a-InGaZnO4 (cooling rate 3 K/ps), In atom (with a share of the trapped electrons; neighbours O at 2.07, 2.10 and 2.36 Å; nearest metal In at 2.93 Å; 1.79 Å from the defect) at an O vacancy holding one H (charge -1; as H on metal; the missing O was bonded to 2 In and 1 Zn; nearest metals In at 1.8 Å, In at 1.8 Å, Zn at 2.0 Å, Ga at 3.0 Å and Ga at 3.4 Å); LAK on r²SCAN geometries (remark: such values missed their lab check, which had only other elements; a learned potential made the glass; metals trap two of the electrons, and in HSE06 such forms are almost never as stable as charge +1); quadrupole coupling C_Q of ¹¹⁵In: 390 MHz; field-gradient asymmetry η: 0.76